* orthorhombic In5P4Sb (space group Imm2): MACE-MPA-0 (machine-learned potential) (remark: without LO-TO splitting) highest-frequency Γ mode without LO–TO splitting 318 cm⁻¹
* Ag4BiSb (space group F-43m), Sn substituting for Bi, 1 in 4: DFT-LDA (remark: doubtful: it includes the strain energy of another functional's geometry) substitutional energy -0.1 eV
* cubic CoGaGe (space group F-43m), (110) surface plane, 5.9 Å thick: DFT (PBEsol) γ_surf 1.4 J m⁻²
* B20 CoSi (space group P2_13), Nb_Co, 1/16 substitution: r2SCAN meta-GGA a-axis length 4.441 Å, average distance from the dopant site to its 13 nearest neighbors 2.625 Å, relative variation of the volume per atom 4.051 %
* V7Co6, film with its surfaces parallel to the (10-11) planes, roughly 8 angstroms thick: BEEF-vdW (remark: doubtful: the cells may be in different spin or electronic states, so their differences needn't come from the stated change) DOS near EF (about ±0.2 eV) 1.524 states/eV per atom
* trigonal AgAl (space group P3m1), Zn_Al (site 1 of 3), 8.33% Zn doping: r2SCAN meta-GGA a-axis length 2.920 Å, unit-cell edge length c 13.37 Å, average distance from the dopant site to its 12 nearest neighbors 2.848 Å, relative variation of the volume per atom -0.389 %
* tetragonal GaO (space group P4_12_12), (001) surface plane, 11.2 Å thick: WC work function φ 5.3 eV
* monoclinic Ca2LaYGa4Si3Ge (space group Cm): DFT-LDA (remark: doubtful: it includes the strain energy of another functional's geometry) E_mix (ref. Ca2LaYGa4Si4 and Ca2LaYGa4Ge4, both C2/m) 1.465 meV per atom